First-principles data

The (10-10) facet of HfN (P6_3/mmc) (8.1 Å film) was studied in RPBE, where its electronic density of states near the Fermi level (within about 0.2 eV) equals 0.329 states/eV per atom. Within DFT (r2SCAN), the (001) surface of ZrTa2C3 (Immm) (19.3 Å film) is found to have an electronic density of states near the Fermi level (within about 0.2 eV) of 0.281 states/eV per atom. Within rev-vdW-DF2, PtGe2 (Pnnm) is found to have an electronic density of states near the Fermi level (within about 0.2 eV) of 0.377 states/eV per atom. The (110) facet of Mo2W (I4/mmm) (6.7 Å film) was studied in DFT (r2SCAN), where its electronic density of states near the Fermi level (within about 0.2 eV) equals 0.900 states/eV per atom. The (010) facet of ordered PtGe0.5Si0.5 (Pmc2_1) (18.2 Å film) was studied in DFT (PBE), where its electronic density of states near the Fermi level (within about 0.2 eV) equals 0.386 states/eV per atom. The (11-20) facet of ordered Ta0.5Nb0.5C (P-6m2) (7.4 Å film) was studied in DFT (PBE), where its electronic density of states near the Fermi level (within about 0.2 eV) equals 0.536 states/eV per atom. Within DFT (PBEsol), the (001) surface of CrB-type CaSi (Cmcm) (9.7 Å film) (remark: doubtful) is found to have an electronic density of states near the Fermi level (within about 0.2 eV) of 0.253 states/eV per atom. Within DFT (PBEsol), the (11-20) facet of Ni2CoSi6 (P-3m1) (5.7 Å film) is found to have an electronic density of states near the Fermi level (within about 0.2 eV) of 0.529 states/eV per atom. NiFe (C2/m) was studied in DFT (r2SCAN), where its electronic density of states near the Fermi level (within about 0.2 eV) equals 0.747 states/eV per atom, its average v_F equals 3.485 10⁵ m/s, its spin polarization P close to the Fermi level equals -64.59 % and its largest on-site spin moment equals 2.870 Bohr magnetons. Measurements on Fe0.5Ni0.5 (alloy, Fm-3m) find an ordered moment of 2.6 μB (for Fe, neutron diffraction and magnetometry). Within optB88-vdW, Ta2WS6 (Cm) is found to have an electronic density of states near the Fermi level (within about 0.2 eV) of 0.540 states/eV per atom. Bi3Sr (Pm-3m) was studied in revPBE+D3(BJ) (remark: doubtful), where its electronic density of states near the Fermi level (within about 0.2 eV) equals 0.480 states/eV per atom and its average v_F equals 9.256 10⁵ m/s. Within DFT (PBE), the (10-10) surface of Ag2In3 (P-3m1) (8.3 Å film) is found to have an electronic density of states near the Fermi level (within about 0.2 eV) of 0.393 states/eV per atom. Within revPBE, the (0001) facet of α-La (21.2 Å film) is found to have an electronic density of states near the Fermi level (within about 0.2 eV) of 1.593 states/eV per atom. Within DFT (PBEsol), Y3Si2I (P-3m1) is found to have an electronic density of states near the Fermi level (within about 0.2 eV) of 0.332 states/eV per atom, a Voigt–Reuss–Hill shear modulus of 26.42 GPa, an E_Hill of 67.35 GPa, an elastic constant C11 of 83.81 GPa, an elastic constant C12 of 39.61 GPa and an elastic constant C13 of 31.61 GPa. The (001) facet of Sn4Ir (Ccce) (12.6 Å film) was studied in r2SCAN+SOC, where its electronic density of states near the Fermi level (within about 0.2 eV) equals 0.515 states/eV per atom. Within DFT (r2SCAN), AlRhTh (P-62m) is found to have an electronic density of states near the Fermi level (within about 0.2 eV) of 0.596 states/eV per atom.